At the hybrid DFT (HSE06) level, a neutral oxygen vacancy defect (VO) (site 2 of 14) in alpha-YPS (44-atom simulation cell, with respect to the elemental phases) shows a ΔE_f of 5.7 eV. According to PET-OMat-S (machine-learned potential), a neutral Sb-on-S antisite in SbSBr (space group C2/m) (36-atom cell, from the pure elements) (remark: doubtful: it includes the strain energy of another functional's geometry) has a ΔE_f of 1.6 eV. At the hybrid DFT (HSE06) level, a neutral krypton interstitial defect (Kr_{i}) in BeZnTe2 (space group Pmc21) (32-atom simulation cell, with respect to the elemental phases) shows a ΔE_f of 4.0 eV. At the hybrid DFT (HSE06) level, a neutral selenium vacancy defect (VSe) (next to 6 Mg) in MgScSe2 (space group P-3m1) (36-atom simulation cell, with respect to the elemental phases) (remark: doubtful: it includes the strain energy of another functional's geometry) shows a ΔE_f of 4.2 eV. At the DFT-PBEsol level, a neutral lithium interstitial defect (Li_{i}) in YSc5InN7 (space group Cm) (28-atom simulation cell, with respect to the elemental phases) shows a ΔE_f of 2.2 eV. According to r²SCAN-L, a neutral Mg-on-Zn antisite (site 2 of 7) in MgZn7S7Te (space group P1) (32-atom cell, from the pure elements) (remark: doubtful: it includes the strain energy of another functional's geometry) has a ΔE_f of -1.2 eV. At the hybrid DFT (HSE06) level, neutral antisite zinc on the silver sublattice (ZnAg) in Sc4AgCu2Zn (space group R-3m) (32-atom simulation cell, with respect to the elemental phases) (remark: doubtful: it includes the strain energy of another functional's geometry) shows a ΔE_f of -0.3 eV. According to hybrid DFT (HSE06), a neutral carbon interstitial defect (C_{i}) in TaWMo2N4 (space group C2) (24-atom simulation cell, with respect to the elemental phases) (remark: doubtful: it includes the strain energy of another functional's geometry) has a ΔE_f of 2.9 eV. At the DFT (r2SCAN) level, neutral antisite hafnium on the indium sublattice (HfIn) in Hf2Zn3In (space group Fmmm) (36-atom simulation cell, with respect to the elemental phases) shows a ΔE_f of 1.5 eV. At the DFT (r2SCAN) level, neutral antisite manganese on the palladium sublattice (MnPd) (site 1 of 5) in MgMnPd14 (space group P4/mmm) (32-atom simulation cell, with respect to the elemental phases) shows a ΔE_f of -1.4 eV. At the SevenNet-l3i5 (machine-learned potential) level, neutral antisite platinum on the iron sublattice (PtFe) (14-fold site) in FePtNi (space group P4mm) (24-atom simulation cell, with respect to the elemental phases) shows a ΔE_f of 0.8 eV. According to DFT (r2SCAN), a neutral copper vacancy defect (VCu) (next to 10 Cu and 2 Sn) in Cu7Sn (space group Fm-3m) (32-atom host supercell, Sn-rich regime) has a ΔE_f of 0.8 eV.